compound  space group  case  method  result
Hf2Zr2TiN5  R3m  neutral H interstitial, 40-atom cell  GGA-PBEsol  density of states N(E) averaged over approximately E_F ± 0.4 eV 0.314 states/eV per atom
TiN (titanium nitride)  -  thin film exposing the (110) face, thickness ~9 Å, Ta replacing the outermost Ti atoms  GGA-PBE  average nearest-neighbor distance 2.101 Å; thickness d from the bottommost to the topmost atom 7.630 Å; first-neighbor distance from a substitutional site to the film's host atoms 2.072 Å